Computed values

Cs2Rb2HgBi2 (space group R-3m), (11-20) surface, 12.7 Å film
functional: r2SCAN meta-GGA
surface energy: 0.20 J/m2

monoclinic Zn$_2$Cs$_2$STe$_2$ (space group C2/m, #12), (110)-oriented surface, 8.2 Å thick film
functional: r2SCAN meta-GGA
surface energy: 0.20 J/m2

tetragonal Mo$_5$Ta$_2$ (space group I4/mmm, #139), (101)-oriented surface, 9.4 Å thick film
functional: SOGGA
remark: doubtful: it includes the strain energy of another functional's geometry
surface energy: 3.86 J/m2

tetragonal Ni$_4$HfP$_2$ (space group P4$_2$/mnm, #136), (001)-oriented surface, 3.5 Å thick film
functional: r2SCAN+rVV10
surface energy: 2.32 J/m2

tetragonal Pd$_2$Co (space group I4/mmm, #139), (001)-oriented surface, 5.5 Å thick film
functional: SOGGA
remark: doubtful: it includes the strain energy of another functional's geometry
surface energy: 1.88 J/m2

rhombohedral Mo$_6$Nb (space group R$\bar{3}$, #148), (10$\bar{1}$0)-oriented surface, 3.4 Å thick film
functional: DFT (PBEsol)
surface energy: 3.24 J/m2

monoclinic InAu$_8$ (space group C2/m, #12), (100)-oriented surface, 4.3 Å thick film
functional: r2SCAN meta-GGA
surface energy: 1.04 J/m2

tetragonal Sn$_4$AgSb$_5$ (space group I4/mmm, #139), (001)-oriented surface, 15.0 Å thick film
functional: PET-OMat-S (machine-learned potential)
surface energy: 0.21 J/m2

antifluorite Li$_2$O, (311)-oriented surface, 5.5 Å thick film
functional: HISS
remark: doubtful: it includes the strain energy of another functional's geometry
surface energy: 1.55 J/m2

barium hexafluorostannate (space group Fm-3m), (001)-oriented surface, 4.5 Å thin film
functional: PET-MAD-S 1.6 (machine-learned potential)
surface energy: 0.29 J/m2

Pt2NiSi4 (space group R-3m), (11-20) surface, 3.8 Å film
functional: HISS
remark: doubtful: it includes the strain energy of another functional's geometry
surface energy: 1.37 J/m2

rhombohedral Ni$_2$PdSi$_4$ (space group R$\bar{3}$m, #166), (11$\bar{2}$0)-oriented surface, 9.1 Å thick film
functional: DFT (PBEsol)
surface energy: 1.67 J/m2

tetragonal ordered In$_{0.25}$Ga$_{0.25}$Al$_{0.5}$P (space group I$\bar{4}$2m, #121), (100)-oriented surface, 5.6 Å thick film
functional: MACE-MPA-0 (machine-learned potential)
surface energy: 0.90 J/m2

hexagonal GaAu$_2$Mg (space group P6$_3$/mmc, #194), (10$\bar{1}$0)-oriented surface, 11.4 Å thick film
functional: r2SCAN meta-GGA
surface energy: 1.29 J/m2

orthorhombic Ni$_2$CaO$_5$ (space group Pmmn, #59), (100)-oriented surface, 7.2 Å thick film
functional: r2SCAN meta-GGA
surface energy: 0.65 J/m2

monoclinic ZrCr$_2$S$_4$ (space group C2/m, #12), (001)-oriented surface, 5.4 Å thick film
functional: PET-OMat-S (machine-learned potential)
surface energy: 0.20 J/m2